Formula & Symmetry & Method & Remark & Highest optical phonon frequency at Γ [1/cm] \\
\hline
intermetallic Ba$_{3}$Al$_{2}$Zn & P4/mmm, #123 & HSE & without LO-TO splitting & 165 \\
Mo4Ru3Al & P4/mmm & PET-OMAD-S (machine-learned potential) & without LO-TO splitting & 349 \\
CsNbCl6 & R-3m & GGA-PBEsol & without LO-TO splitting & 363 \\
CoPdAgIn & Pmmm & CHGNet 0.3.0 (machine-learned potential) & doubtful: it relaxed to a cell whose proportions differ from the given one's by over 8%; without LO-TO splitting & 203 \\